{"formula": "surface pair a-Si3N4 (NH2 at 4.3 nm⁻², NH at 4.3 nm⁻²) versus a-SiO2 (OH at 4.1 nm⁻²)", "case": "initial uptake of bis(cyclopentadienyl)dihydridomolybdenum with no inhibitor, precursor supplied at 10 Pa", "xc": "transition-state theory on rev-vdW-DF2//r²SCAN+rVV10 (no better than guessing on published processes)", "remark": "this method missed its lab check on sticking probabilities; first steps on ideal surfaces, not a film's selectivity; one patch of a glass that a learned potential made; the limits are for a further step that takes 1 s or no time; the slab has a lower form; this approach missed its lab check on selectivity; uptake on SiO2 may be too high", "lower limit of lg(r_Si3N4/r_SiO2) at 150 °C": -16.8, "lower limit of lg(r_Si3N4/r_SiO2) at 250 °C": -13.8, "upper estimate of the log10 relative uptake rate, Si3N4 versus SiO2, at 150 °C": -13.8, "upper estimate of the log10 relative uptake rate, Si3N4 versus SiO2, at 250 °C": -11.4}